Simulation summary

Compound	Case	Functional	Remark	Core-level Zr 3d5/2 binding-energy shift (relative to the substrate's own line) [eV]	Initial-state part of the Zr 3d5/2 shift (relative to the substrate's own line) [eV]	Final-state (screening) part of the Zr 3d5/2 shift (relative to the substrate's own line) [eV]
hydroxylated ($\bar{1}$11) surface of monoclinic ZrO$_2$ with 4.5 bridging OH groups per nm²	surface Zr atom (bonded to 5 O, and to O of the adsorbate; 1.2 Å below the adsorbate-free surface's top heavy atom) beside intact adsorbed CF3COOH, areal coverage of 0.75 per square nanometer	r²SCAN ΔSCF on r²SCAN+rVV10 geometries	its lab check passed, but had no case like this; at best metastable, as a reacted form is lower; a bond of the surface opens; less sure for a transition metal in a compound	0.32	0.20	0.12